compound; functional; remark; result
P63mc GaN(11-20) covered by I-42d MgGeP2(100); r²SCAN+rVV10 with HSE06 band edges; -; "valence-band offset (MgGeP2 minus GaN) 2.10 eV; conduction-band offset (MgGeP2 minus GaN) 0.99 eV"
Pbcm TlF(001) covered by Pnma PrScO3(001); r²SCAN+rVV10 with HSE06 band edges; 4f levels left out; "valence-band offset (PrScO3 minus TlF) 0.02 eV; conduction-band offset (PrScO3 minus TlF) 2.59 eV"
Fm-3m MgO(100) covered by Pnma BaH2(001); r²SCAN+rVV10 with HSE06 band edges; -; "valence-band offset (BaH2 minus MgO) 1.13 eV; conduction-band offset (BaH2 minus MgO) -1.68 eV"
I-42d ZnSnP2(110) covered by Fd-3m Ge(110); r²SCAN+rVV10 with HSE06 band edges; not checked against measurements; "valence-band offset (Ge minus ZnSnP2) 0.91 eV; conduction-band offset (Ge minus ZnSnP2) -0.14 eV"
R3m MoS2(0001) covered by P-1 Nb2Se9(010); r²SCAN+rVV10 with HSE06 band edges; -; "valence-band offset (Nb2Se9 minus MoS2) -0.21 eV; conduction-band offset (Nb2Se9 minus MoS2) -0.13 eV"
I41/a CaMoO4(001) on F-43m ZnS(100); r²SCAN+rVV10 with HSE06 band edges; -; "valence-band offset (CaMoO4 minus ZnS) -2.83 eV; conduction-band offset (CaMoO4 minus ZnS) -1.41 eV"
Cmcm SnSe(010) covered by F-43m CdS(100); r²SCAN+rVV10 with HSE06 band edges; -; "valence-band offset (CdS minus SnSe) -1.34 eV; conduction-band offset (CdS minus SnSe) 0.28 eV"
Fm-3m ZrO2(111) covered by P-3m1 CaCd2Sb2(0001); r²SCAN+rVV10 with HSE06 band edges; -; "valence-band offset (CaCd2Sb2 minus ZrO2) 4.30 eV; conduction-band offset (CaCd2Sb2 minus ZrO2) -0.12 eV"